Relaxed structures from a DFT study of a vacancy of O at the head-to-tail 90° domain wall on (011) in polar orthorhombic (Pca21) HfO2

They can include metastable forms and reference structures, such as a clean host or a free molecule. Learned potentials proposed many of the starting structures, and made any amorphous part.

The defect with the wall at one place (Hf88O175), relaxed in r2SCAN+rVV10:
263
Lattice="7.1141 5.2312 0 0 10.4624 0 3.5564 -0.0795 39.3342" pbc="T T T"
O 1.423 3.37 0.292
O 1.423 8.601 0.292
O 4.845 3.724 0.762
O 1.588 6.051 0.811
O 4.845 8.955 0.762
O 1.588 11.282 0.811
Hf 6.662 7.951 0.858
Hf 6.662 13.183 0.858
Hf 3.144 2.463 0.955
O 5.017 6.36 0.996
Hf 3.144 7.695 0.955
O 5.017 11.591 0.997
O 6.766 9.683 2.124
O 6.766 14.914 2.124
O 2.935 4.054 2.501
O 2.935 9.285 2.501
Hf 4.819 5.035 2.618
O 7.141 7.095 2.614
Hf 4.819 10.267 2.618
O 7.141 12.326 2.614
Hf 1.314 5.393 2.771
O 3.175 6.652 2.769
Hf 1.314 10.624 2.771
O 3.175 11.884 2.769
O 4.942 8.534 3.865
O 4.942 13.765 3.865
O 1.133 3.799 4.341
O 1.133 9.03 4.341
Hf 2.987 2.767 4.413
O 5.416 5.913 4.351
Hf 2.987 7.998 4.413
O 5.416 11.144 4.351
O 1.405 1.198 4.62
O 1.406 6.429 4.62
Hf 6.638 7.665 4.561
Hf 6.638 12.896 4.56
O 3.164 4.512 5.627
O 3.164 9.743 5.627
O 3.657 7.136 6.123
O 6.442 9.23 6.127
O 3.657 12.367 6.123
O 6.442 14.462 6.127
Hf 1.188 5.04 6.202
Hf 1.188 10.272 6.202
Hf 4.854 5.381 6.327
Hf 4.854 10.612 6.327
O 6.721 6.608 6.407
O 6.721 11.839 6.406
O 1.377 3.29 7.406
O 1.377 8.521 7.406
O 4.651 3.814 7.908
O 1.883 5.901 7.907
O 4.651 9.046 7.908
O 1.883 11.132 7.907
Hf 6.508 7.996 7.988
Hf 6.508 13.227 7.988
Hf 3.07 2.426 8.11
Hf 3.07 7.657 8.11
O 4.931 6.432 8.188
O 4.931 11.663 8.188
O 6.706 4.518 9.182
O 6.706 9.75 9.183
O 2.865 3.988 9.69
O 7.211 7.135 9.688
O 2.863 9.22 9.691
O 7.211 12.366 9.688
Hf 4.72 5.041 9.766
Hf 4.72 10.272 9.766
Hf 1.286 5.378 9.891
Hf 1.285 10.611 9.89
O 3.146 6.604 9.972
O 3.146 11.835 9.971
O 4.922 3.285 10.962
O 4.921 8.517 10.962
O 1.079 3.813 11.47
O 5.426 5.899 11.469
Hf 2.933 7.993 11.548
O 1.076 9.046 11.472
O 5.423 11.13 11.47
Hf 2.936 2.76 11.55
Hf 6.613 7.656 11.675
Hf 6.612 12.885 11.672
O 1.36 1.199 11.753
O 1.358 6.43 11.754
O 3.135 4.514 12.742
O 3.134 9.746 12.745
O 3.638 7.133 13.248
O 3.638 1.901 13.254
O 6.405 3.987 13.255
O 6.41 9.217 13.252
Hf 8.263 10.27 13.328
Hf 8.263 15.504 13.328
Hf 4.825 5.378 13.452
O 6.689 6.6 13.535
Hf 4.827 10.603 13.456
O 6.684 11.831 13.537
O 1.35 3.287 14.532
O 1.343 8.52 14.531
O 1.848 0.665 15.034
O 4.625 3.812 15.036
O 1.855 5.897 15.027
O 4.631 9.034 15.027
Hf 6.484 7.979 15.122
Hf 6.472 13.217 15.107
Hf 3.037 2.424 15.243
Hf 3.038 7.66 15.234
O 4.902 6.423 15.316
O 4.892 11.658 15.321
O 6.67 9.721 16.339
O 6.666 4.476 16.374
O 2.852 3.989 16.813
O 7.178 7.106 16.809
O 2.856 9.222 16.801
O 7.173 12.341 16.796
Hf 4.686 5.049 16.895
Hf 4.687 10.268 16.893
Hf 8.367 5.368 17.023
Hf 8.371 10.584 17.013
O 3.087 1.373 17.113
O 3.108 6.603 17.091
O 4.853 3.321 18.149
O 4.867 8.557 18.163
O 5.326 5.976 18.598
O 8.248 9.009 18.596
O 5.322 11.17 18.582
O 8.276 14.224 18.579
Hf 2.914 2.719 18.708
Hf 2.938 7.935 18.696
Hf 6.582 7.684 18.843
Hf 6.593 12.933 18.758
O 8.392 6.391 18.913
O 8.43 11.606 18.866
O 3.139 4.37 20.142
O 3.144 9.588 20.145
O 6.467 4.121 20.194
O 6.477 9.256 20.311
O 3.487 1.761 20.416
O 3.447 6.989 20.421
Hf 8.253 5.011 20.466
Hf 8.257 10.276 20.478
Hf 4.881 5.371 20.566
Hf 4.864 10.582 20.586
O 6.558 11.939 20.568
O 8.486 8.52 21.693
O 8.445 13.774 21.739
O 5.055 3.702 22.2
O 8.111 5.993 22.209
O 4.987 8.933 22.215
Hf 3.249 2.711 22.289
Hf 6.715 7.657 22.281
Hf 3.202 7.919 22.295
O 8.277 11.228 22.256
O 4.92 6.336 22.392
O 4.861 11.57 22.443
Hf 6.727 12.88 22.41
O 3.118 4.443 23.537
O 3.071 9.68 23.534
O 6.935 4.017 23.946
O 6.932 9.261 23.913
O 2.695 1.843 24.012
O 2.748 7.058 24.044
Hf 5.046 10.225 24.05
Hf 5.069 5.027 24.05
Hf 8.525 5.378 24.196
O 6.675 6.636 24.197
Hf 8.555 10.583 24.212
O 6.699 11.848 24.215
O 4.925 3.278 25.282
O 4.917 8.514 25.296
O 4.453 5.887 25.784
Hf 6.879 7.971 25.818
O 8.738 9.004 25.76
O 4.442 11.121 25.773
Hf 6.885 13.207 25.845
O 8.739 14.24 25.767
Hf 3.23 2.407 25.976
O 8.463 6.406 26.042
Hf 3.227 7.637 25.997
O 8.471 11.638 26.052
O 6.708 9.723 27.046
O 6.707 4.489 27.053
O 3.43 3.971 27.546
O 6.216 7.113 27.543
Hf 8.685 5.018 27.627
O 3.429 9.206 27.555
Hf 8.682 10.244 27.631
O 6.211 12.344 27.55
Hf 5.018 10.587 27.749
O 3.15 1.353 27.828
Hf 5.018 5.358 27.754
O 3.151 6.58 27.84
O 8.497 8.498 28.834
O 8.496 13.729 28.832
O 5.223 3.789 29.333
O 7.993 5.878 29.331
O 5.224 9.021 29.331
O 7.991 11.108 29.332
Hf 3.367 2.739 29.41
Hf 3.366 7.972 29.415
Hf 6.803 7.634 29.531
Hf 6.804 12.866 29.536
O 4.947 6.409 29.614
O 4.943 11.638 29.611
O 3.171 4.491 30.609
O 3.171 9.722 30.612
O 7.009 3.968 31.117
O 9.787 7.108 31.112
O 7.009 9.199 31.117
O 9.785 12.339 31.114
Hf 5.156 5.02 31.191
Hf 5.156 10.252 31.19
Hf 8.593 5.354 31.316
Hf 8.593 10.584 31.317
O 6.734 6.582 31.396
O 6.733 11.813 31.397
O 4.964 3.271 32.402
O 4.964 8.502 32.401
O 4.464 5.878 32.893
O 8.793 9.016 32.89
O 4.465 11.109 32.893
O 8.792 14.247 32.891
Hf 6.945 7.962 32.975
Hf 6.946 13.194 32.977
Hf 3.271 2.407 33.099
Hf 3.27 7.639 33.1
O 8.524 6.403 33.179
O 8.523 11.633 33.179
O 6.756 4.456 34.236
O 6.756 9.686 34.236
O 3.454 3.971 34.673
O 6.259 7.083 34.672
O 3.454 9.203 34.673
O 6.259 12.314 34.672
Hf 8.74 5.026 34.76
Hf 8.739 10.257 34.76
Hf 5.046 5.333 34.884
Hf 5.047 10.564 34.884
O 3.219 1.36 34.952
O 3.219 6.592 34.953
O 8.567 8.533 36.018
O 8.568 13.764 36.018
O 5.156 3.735 36.462
O 8.148 5.941 36.454
O 5.156 8.966 36.462
O 8.148 11.173 36.454
Hf 3.378 2.677 36.575
Hf 6.836 7.676 36.643
Hf 3.378 7.909 36.575
Hf 6.836 12.907 36.643
O 4.991 6.344 36.747
O 4.991 11.575 36.747
O 10.302 9.567 38.035
O 10.302 14.798 38.035
O 6.968 4.061 38.093
O 6.968 9.292 38.093
O 9.947 6.977 38.302
O 9.947 12.208 38.302
Hf 5.192 5.012 38.36
Hf 5.192 10.243 38.36
Hf 8.572 5.321 38.459
O 6.869 6.676 38.45
Hf 8.572 10.552 38.459
O 6.869 11.907 38.451
